Relaxed structures from a DFT study of cleavage through a sheet of interstitial H in the (01-12) plane of Al2O3 (R-3c); corundum-type structure, 4.1 H per nm² or 1 per primitive cell of the plane, neutral cell, cut between atomic planes 1.35 Å apart, with O outermost on both sides

They can include metastable forms, forms that only their symmetry keeps from distorting, and reference structures, such as a clean host or a free molecule. Many lattices were held, and may come from another functional. Learned potentials proposed many of the starting structures, and made any amorphous part.

A slab (12 Al, 1 H and 18 O atoms), relaxed in r2SCAN with the first 10 atoms held:
31
Lattice="4.7554 0 0 0 5.1259 0 0 0 21.6" pbc="T T F"
O 1.649 1.568 9.728
O 0.728 4.131 9.728
Al 0 2.339 10.085
Al 2.378 4.902 10.085
O 3.834 0.893 10.793
O 3.299 3.456 10.793
Al 2.378 2.009 11.501
Al 0 4.572 11.501
O 1.649 0.217 11.858
O 0.728 2.78 11.858
O 3.142 1.12 6.297
O 3.991 3.683 6.297
Al 4.618 2.014 6.698
Al 2.514 4.577 6.698
O 0.93 0.538 7.221
O 1.447 3.101 7.22
Al 2.36 1.655 7.983
Al 0.017 4.218 7.983
O 4.022 2.396 8.426
O 3.111 4.959 8.426
O 3.121 1.899 13.202
O 4.049 4.521 13.195
Al 2.394 0.125 13.53
Al 0.008 2.7 13.597
O 0.97 1.256 14.349
O 1.489 3.822 14.292
Al 2.46 2.388 14.921
Al 0.039 4.837 15.067
O 4.001 3.189 15.275
O 3.163 0.629 15.4
H 2.634 0.201 16.115

A periodic cell of the crystal with a sheet of the guest (12 Al, 1 H and 18 O atoms), relaxed in r2SCAN with its height free:
31
Lattice="4.7554 0 0 0 5.1259 0 -2.3777 -1.4917 10.5039" pbc="T T T"
O 3.152 1.117 0.703
O 4.102 3.752 0.695
Al 2.394 4.478 1.028
Al 0.023 1.937 1.056
O 0.952 0.491 1.761
O 1.465 3.047 1.818
Al 2.399 1.586 2.488
Al 0.02 4.18 2.486
O 3.124 -0.19 2.84
O 4.039 2.378 2.83
O 1.664 1.524 4.19
O 0.741 4.095 4.189
Al 2.394 -0.266 4.546
Al 0.016 2.304 4.541
O -0.906 0.859 5.253
O 3.315 3.417 5.254
Al 0.015 -0.584 5.96
Al 2.393 1.973 5.966
O 1.668 0.181 6.317
O 0.745 2.753 6.316
O -0.715 -0.659 7.667
O -1.63 1.899 7.676
Al 2.389 0.096 8.021
Al 0.01 2.691 8.018
O 0.944 1.229 8.686
O 1.457 3.786 8.746
Al 0.014 -0.202 9.479
Al 2.387 2.339 9.451
O -1.693 0.525 9.812
O -0.743 3.159 9.804
H 0.028 1.393 10.498

A periodic cell of the crystal with a sheet of the guest (12 Al, 1 H and 18 O atoms, net moment 1 μB), relaxed in r2SCAN with its height free:
31
Lattice="4.7554 0 0 0 5.1259 0 -2.3777 -1.4917 10.4976" pbc="T T T"
O 3.146 1.127 0.695
O 4.094 3.753 0.694
Al 2.398 4.502 1.041
Al 0.021 1.941 1.051
O 0.951 0.499 1.762
O 1.469 3.057 1.809
Al 2.398 1.599 2.487
Al 0.022 4.18 2.479
O 3.126 -0.184 2.837
O 4.04 2.381 2.828
O 1.664 1.526 4.187
O 0.742 4.097 4.185
Al 2.394 -0.264 4.543
Al 0.016 2.305 4.537
O -0.905 0.859 5.249
O 3.315 3.417 5.25
Al 0.015 -0.585 5.956
Al 2.394 1.972 5.962
O 1.667 0.18 6.314
O 0.745 2.751 6.313
O -0.717 -0.665 7.663
O -1.631 1.896 7.672
Al 2.387 0.096 8.02
Al 0.012 2.678 8.013
O 0.941 1.219 8.69
O 1.458 3.778 8.738
Al 2.388 2.336 9.449
Al 0.011 -0.226 9.459
O -1.685 0.524 9.806
O -0.737 3.149 9.805
H 0.023 1.393 10.495

A slab (12 Al, 1 H and 18 O atoms, net moment 1 μB), relaxed in r2SCAN with the first 10 atoms held:
31
Lattice="4.7554 0 0 0 5.1259 0 0 0 21.6" pbc="T T F"
O 1.649 1.568 9.728
O 0.728 4.131 9.728
Al 0 2.339 10.085
Al 2.378 4.902 10.085
O 3.834 0.893 10.793
O 3.299 3.456 10.793
Al 2.378 2.009 11.501
Al 0 4.572 11.501
O 1.649 0.217 11.858
O 0.728 2.78 11.858
O 3.142 1.122 6.294
O 3.991 3.685 6.294
Al 4.618 2.016 6.7
Al 2.515 4.579 6.7
O 0.931 0.539 7.22
O 1.447 3.102 7.22
Al 2.36 1.656 7.986
Al 0.018 4.219 7.986
O 4.022 2.398 8.424
O 3.111 4.96 8.424
O 3.13 1.897 13.187
O 4.043 4.509 13.189
Al 2.397 0.112 13.532
Al 0.007 2.732 13.603
O 1.483 3.821 14.307
O 0.967 1.279 14.354
Al 2.465 2.377 14.853
Al 0.057 4.846 15.192
O 3.97 3.189 15.286
O 3.129 0.637 15.393
H 2.534 0.208 16.057
